First-principles data

amorphous oxide with a metal composition of In:Ga:Zn = 2:3:1, In atom (with a share of the trapped electrons; neighbours O at 2.08, 2.16, 2.16 and 2.51 Å; nearest metal Ga at 2.71 Å; 1.9 Å from the defect) at an O vacancy (charge 0; the missing O was bonded to 2 In and 2 Ga; nearest metals In at 1.9 Å, Ga at 1.9 Å, Ga at 2.4 Å, In at 2.4 Å and In at 3.6 Å) | r2SCAN (remark: such values missed their lab check, which had only other elements; a learned potential made the glass) | quadrupole coupling C_Q of ¹¹⁵In: -193 MHz | field-gradient asymmetry η: 0.55
4H-SiC(000-1):H (1 ML H on the top C layer) after substitution of 12.2 H nm⁻² by Br, reaction H(surface) + HBr(g) → Br(surface) + H2(g), 0.98 nm² cell | RPBE//r2SCAN+rVV10 (remark: r2SCAN+rVV10 missed its lab check on metals; a rebuilt layer, which a real surface needn't reach; on the hexagonally stacked one of this polytype's two terraces) | mean reaction energy (from zero up to this coverage): 1.85 eV | mean reaction energy (from 9.2 per nm² up to this coverage): 2.19 eV
amorphous InGaZnO4 with 6.9 OH/nm², band of the Ga-O stretch of O bonded to Ga and Si (one mode per cell) at the reacting site after the step O-SiH3* + H2O → O-SiH2(OH)* + H2 (earlier: SiH3(NiPr2) binds at O-H and loses NiPr2 as HNiPr2), 1.2 nm² cell | r2SCAN+rVV10 (remark: not checked against measurements; one small patch, and a learned potential made the glass; the product may have lower forms) | infrared intensity (per cell, field normal to the surface): 3.6 km/mol
Mo_Zn-doped Zn2SnO4 (P4122) at 12.5% site fraction, 3.1×10²¹ Mo/cm³, periodic array of neutral dopants, site beside 6 O, at the undoped r2SCAN lattice, no spin-orbit coupling | TASK on r2SCAN geometries (remark: not checked against measurements) | magnetic moment per dopant: 3.01 μB | magnetic moment on Mo: 2.62 μB | magnetic moment on Mo's neighbors: 0.01 μB